{"formula": "La2Sc", "sg": "Immm", "xc": "LDA (VWN)", "density of states within about 0.4 eV of the Fermi energy [states/eV per atom]": 1.728}
{"formula": "Y2RhPd", "sg": "Fm-3m", "xc": "r2SCAN meta-GGA", "cell volume per atom [Å³ per atom]": 21}
{"formula": "PtAg3", "sg": "Pm-3m", "case": "Ni_Pt, substituted fraction x = 1/8", "xc": "r²SCAN+rVV10", "density of states within about 0.4 eV of the Fermi energy [states/eV per atom]": 0.403}
{"formula": "Fr2Tl3I5", "sg": "C2/m", "xc": "DFT (PBEsol)", "heat of formation [eV per atom]": -1.1}